First-principles data

Crystal & Case & Functional & Remark & Result \\
\hline
the reaction SiBrCl3* → SiBrCl2* + Cl* on Si-terminated NbSi2(10-12) & - & optB88-vdW//rev-vdW-DF2 & the same calculation in rev-vdW-DF2 missed its lab check & reaction barrier measured from the adsorbed reactant 0.46 eV; E$_{a}$,app (from the gas-phase reactant) -0.09 eV \\
surface reaction CH$_{2}$C_ads → CHC_ads + H_ads on Rh(111) with 6.0 × 10¹⁴ cm⁻² of preadsorbed CO & supercell area of 1.01 nm² & r²SCAN+rVV10//rev-vdW-DF2 & the same calculation in rev-vdW-DF2 missed its lab check on clean surfaces' barriers; the slab's lower magnetic state isn't used & reaction barrier measured from the adsorbed reactant 1.35 eV; activation barrier for the back reaction starting from separately adsorbed products 0.84 eV; ΔE$_{TS}$ relative to the clean surface (gas-phase reference for both) 0.19 eV \\
SiHCH$_{3}$* → CH$_{3}$* + SiH* on Ru(0001) & - & r²SCAN+rVV10//rev-vdW-DF2 & the same calculation in rev-vdW-DF2 missed its lab check; a bond is so stretched that an adsorbate may be little more than its pieces; the barrier may be far too high, as the path may not begin at the reactant's lowest pose & reaction barrier measured from the adsorbed reactant 1.15 eV \\
the reaction Mo(HCl)NCl4* → MoNCl4* + HCl* on Mo/N-terminated β-Mo2N(001) & - & rev-vdW-DF2 & this method missed its lab check; only an estimate, as no saddle converged & reaction barrier measured from the adsorbed reactant 0.24 eV \\